GaInS<sub>2</sub>, sheet | HSE06@PBE (remark: doubtful) | ionization energy: 6.7 eV
GeSSe, sheet, +2% biaxial strain in its plane | DFT-PBEsol (remark: doubtful) | ionization energy: 6.2 eV
In<sub>6</sub>TeS<sub>2</sub>Se<sub>3</sub>, sheet | DFT-PBE (remark: doubtful) | ionization energy: 5.9 eV
MoTe<sub>2</sub>, sheet | DFT-HSE06 | ionization energy: 5.2 eV
MnSb<sub>2</sub>Se<sub>2</sub>Te<sub>2</sub>, sheet | DFT-r2SCAN | ionization energy: 5.2 eV
ZrHfP<sub>2</sub>Br<sub>2</sub>, sheet | HSE06@PBE (remark: doubtful) | ionization energy: 7.1 eV
CrPSe4, sheet, +3% biaxial strain in its plane | DFT-HSE06 | ionization energy: 6.2 eV
NbYN<sub>2</sub>Br<sub>2</sub>, sheet | DFT-PBEsol (remark: doubtful) | ionization energy: 6.8 eV
Pt<sub>2</sub>S<sub>3</sub>Se, sheet | DFT-PBEsol (remark: doubtful) | ionization energy: 5.9 eV
Mo<sub>2</sub>W<sub>2</sub>Se<sub>3</sub>STe<sub>4</sub>, sheet, +1.5% biaxial strain in its plane | HSE06@PBE (remark: doubtful) | ionization energy: 5.6 eV
Sb<sub>2</sub>SeTe<sub>2</sub>, sheet | WC (remark: doubtful) | ionization energy: 5.0 eV
SnTe, sheet, -1.5% uniaxial strain in its plane, at right angles to a shortest lattice vector | RPBE (remark: doubtful: the k-points may have missed a band edge, or a crossing of bands) | ionization energy: 3.7 eV
HfS<sub>2</sub>, sheet, +1% uniaxial strain along a shortest lattice vector | HSEsol | ionization energy: 7.0 eV
CdO, sheet | DFT-r2SCAN (remark: doubtful) | ionization energy: 4.2 eV
HfSe<sub>2</sub>, sheet | PBE+SOC | ionization energy: 5.2 eV
CdTeMoO<sub>6</sub>, sheet | DFT (LDA) | ionization energy: 8.1 eV